Calculated properties

| Crystal | Space group | Case | Theory | Remark | Result |
|---|---|---|---|---|---|
| ordered NaBr₀.₇₅Cl₀.₂₅ | Pm3̄m, no. 221 | -1% biaxial strain in the (001) plane | SCAN | - | hole eff. mass (directional harmonic avg.) 1.045 m_0; strain energy E_s 0.949 meV per atom; average of the two in-plane principal stresses (tension taken as positive) -0.571 GPa |
| CdMnSe₂ | Cm, no. 8 | +0.75% uniaxial strain along [001] | PBEsol | doubtful | hole eff. mass (directional harmonic avg.) 0.657 m_0 |